a (210)-oriented orthorhombic BCoMn surface in Pnma was studied in r2SCAN, where its work function φ equals 4.8 eV.
Within r2SCAN, a (21-30)-oriented hexagonal HfMn4Nb surface in P63mc is found to have a work function φ of 4.0 eV.
a (111)-oriented tetragonal CuGaNi6 surface in P4/mmm was studied in r2SCAN, where its work function φ equals 4.6 eV.
Within r2SCAN, a (111)-oriented orthorhombic Ge2Pt3 surface in Cmcm is found to have a work function φ of 5.0 eV.
a (112)-oriented tetragonal CCrMnTi surface in P4/nmm was studied in r2SCAN, where its work function φ equals 3.9 eV.
Within r2SCAN, a (100)-oriented cubic Fe16Hf3InTi4 surface in P-43m is found to have a work function φ of 4.0 eV.
a (110)-oriented tetragonal O4RuZn3 surface in I4/mmm was studied in r2SCAN, where its work function φ equals 4.5 eV.
The (311) surface of MoMn4C2 in C2/c was studied in r2SCAN, where its work function φ equals 4.2 eV.
Within r2SCAN, a (100)-oriented orthorhombic CoCrSi4ThY surface in Pmmn is found to have a work function φ of 4.1 eV.
Within r2SCAN, a (012)-oriented orthorhombic Hf3Zn11 surface in Immm is found to have a work function φ of 4.2 eV.
a (012)-oriented orthorhombic dimanganese boride surface was studied in r2SCAN, where its work function φ equals 4.4 eV.
Within r2SCAN, a (130)-oriented orthorhombic Cu2O5Sr2 surface in Pbam is found to have a work function φ of 4.4 eV.
Within r2SCAN, a (10-17)-oriented rhombohedral Bi2In3Li3 surface in R-3m is found to have a work function φ of 3.7 eV.
a (11-20)-oriented hexagonal CoY surface in P63/mmc was studied in r2SCAN, where its work function φ equals 3.7 eV.
Within r2SCAN, a (10-10)-oriented hexagonal AuCoO2 surface in P63/mmc (spin polarisation off) is found to have a work function φ of 4.8 eV.
Within r2SCAN, a (10-17)-oriented rhombohedral Mn3SiY2 surface in R-3m is found to have a work function φ of 3.2 eV.
Within r2SCAN, a (112)-oriented tetragonal AsCo4Mn2Si surface in P4/mmm is found to have a work function φ of 4.5 eV.
a (10-13)-oriented hexagonal BeSiSr surface in P63/mmc was studied in r2SCAN, where its work function φ equals 2.7 eV.
The (001) surface of MnPt2 in I4/mmm was studied in r2SCAN, where its work function φ equals 5.2 eV.
a (10-15)-oriented hexagonal N4Ta2Zr3 surface in P63/mmc was studied in PBEsol, where its work function φ equals 3.8 eV.
Within r2SCAN, a (11-22)-oriented hexagonal cobalt(II) telluride surface in P63/mmc is found to have a work function φ of 4.7 eV.
a (103)-oriented tetragonal FeNb2 surface in I4/mmm was studied in r2SCAN, where its work function φ equals 4.3 eV.
a (10-1)-oriented monoclinic Cd7Cr22S40 surface in C2 was studied in r2SCAN, where its work function φ equals 5.4 eV.
The (100) surface of Ca2La6YNi3N9 in C2/m was studied in r2SCAN, where its work function φ equals 2.4 eV.